DFT results

B3LYP-D4/C-PCM with no outer waters run on [MoO(O2)2(H2O)2](aq), distorted pentagonal bipyramidal, singlet, ligand bound by 4 O; ligand, in any protonation state: peroxide finished: shortest bond length d(Mo–O) between the Mo centre and the ligand = 1.927 Å, longest bond length from Mo to the ligand's O = 1.949 Å, bond length R(Mo–O_oxo) = 1.677 Å, shortest Mo–O(water) distance = 2.167 Å, longest Mo–O(H2O) bond = 2.385 Å
r2SCAN+rVV10 run on HNEtMe adsorbed on bare NiAl(110), coverage 1.08 per nm², intact finished: net Bader charge of the adsorbate = -0.08 e, Δφ upon adsorption = -1.31 eV
r2SCAN+rVV10 run on tetragonal (P42/nmc) phase of HfO2 doped with Y on 6.25% of cation sites, with 1.56% of the O sites vacant for charge compensation, film constrained in plane to the (111) net of the polar phase, biaxially strained by +3%, own lowest-energy orientation, alloy modeled by one Hf30Y2O63 SQS (remark: not checked against measurements; the tetragonal cell is distorted, and is tetragonal only on average) finished: shortest lattice parameter of the pseudocubic cell = 5.115 Å, intermediate pseudocubic lattice constant = 5.119 Å, length of the longest pseudocubic cell edge = 5.230 Å
PBEsol at r2SCAN's lattice run on α-quartz SiO2 (P3221), F on O's site next to F on O's site, charge 0, C1 symmetry, local vibrational mode: the only one, mainly a stretch of Si-F, in a phonon gap (remark: its lab check passed, but had no case like this; the structure may be metastable in r2SCAN) finished: ω_harm = 924 1/cm